Calculated properties

| formula | symmetry | theory | result |
|---|---|---|---|
| K₃RhO₃ | P1̄, No. 2 | r²SCAN | E_hull (compound itself excluded from the hull) -5 meV per atom |
| K₄MgP₂ | R3̄m, No. 166 | r2SCAN+rVV10 | magnetic moment per atom 0.00 μB/atom |
| SiIF5 | Cm | r2SCAN+D4 | calculated lowest direct bandgap 2.57 eV |
| K₂PdI₆ | Fm3̄m, No. 225 | HSE06 | calculated lowest direct bandgap 0.32 eV |